DFT results

With HSE06, we obtain for V_O + NH near the interface of a-SiO2 on a-InGaZnO4 (model no. 2) (a-InGaZnO4 side of interface 1, d = 1.2 Å) (remark: one site in one model; the glass itself may hold the carrier; this method missed its lab check) a thermodynamic charge-state transition energy (+1/0) measured from the valence band top of amorphous InGaZnO4 of 0.46 eV.

Calculations on V_O–H complex near the a-Al2O3/a-InGaZnO4 interface (a-Al2O3 side of interface 2, d = 2.0 Å) with r2SCAN (remark: one site in one model; a metastable level in HSE06; the passivant doesn't stay bonded at the defect; includes a wider rearrangement of the stack; the same calculation in HSE06 missed its lab check) yield a thermodynamic charge-state transition energy (+2/+1) measured from the valence band top of amorphous InGaZnO4 of 0.91 eV.

With HISS, we obtain for extra H atom at an interstitial site near the amorphous HfO2/amorphous InGaZnO4 interface (host a-HfO2, depth from interface 1: 0.3 Å, bonded neighbors: 1 O at q = +1, 1 In and 1 Zn at q = -1) (remark: one site in one model; one charge is only metastable; the same calculation in HSE06 missed its lab check) a thermodynamic charge-state transition energy (+1/0) measured from the valence band top of amorphous InGaZnO4 of 6.82 eV.